First-principles data

crystal & symmetry & case & theory & mean electron mass [electron masses] \\
\hline
tetragonal Ag₂ZnGeS₄ & I4̄2m & - & r2SCAN, without spin-orbit coupling, over all directions & 0.20 \\
orthorhombic Zn₂GaGeI₃ & Pmm2 & - & r2SCAN, without spin-orbit coupling & 0.21 \\
cubic Ba₄Pt₃Si₁₆P₄ & P4̄3n & - & r2SCAN+rVV10, without spin-orbit coupling, over all directions & 0.91 \\
trigonal AlGeO₃ & P3̄1m & carriers: both & HSE06 with spin-orbit coupling where it matters, over all directions & 0.43 \\